Calculated properties

orthorhombic cobalt monoboride (CoB) [Pnma] / r²SCAN / net magnetic moment μ: 0.00 μ_B/atom
monoclinic Zr$_2$MoO$_7$ [P2$_1$/c] / r²SCAN / net magnetic moment μ: 0.00 μ_B/atom
cubic Zn$_3$WO$_6$ [Pa$\bar{3}$] / r²SCAN / net magnetic moment μ: 0.00 μ_B/atom
trigonal Sc$_2$TiN$_3$ [P$\bar{3}$m1] / r²SCAN / net magnetic moment μ: 0.00 μ_B/atom
triclinic PbSc$_3$Ti$_4$NbO$_{16}$ [P$\bar{1}$] / r²SCAN / net magnetic moment μ: 0.00 μ_B/atom
Ag16Cd7SnSi8Se24S8 [Cm] / HSEsol / net magnetic moment μ: 0.00 μ_B/atom
trigonal Hf$_3$Zr$_6$Pb$_2$C$_6$ [P$\bar{3}$1m] / r²SCAN / net magnetic moment μ: 0.00 μ_B/atom
tetragonal La$_4$YON$_4$ [I4/m] / r²SCAN+rVV10 / net magnetic moment μ: 0.00 μ_B/atom
triclinic ScAs$_2$I$_9$ [P1] / r²SCAN+rVV10 / net magnetic moment μ: 0.00 μ_B/atom
orthorhombic Ca$_2$CrTc$_2$O$_{12}$ [Pbcn] / r²SCAN / net magnetic moment μ: 0.00 μ_B/atom
trigonal Mg$_3$ZnTeSe$_3$ [P3m1] / r²SCAN+rVV10 / net magnetic moment μ: 0.00 μ_B/atom
Hg<sub>2</sub>Ir<sub>4</sub>PrB<sub>2</sub> [P6/mmm] / r²SCAN (remark: 4f moments left out) / net magnetic moment μ: 0.00 μ_B/atom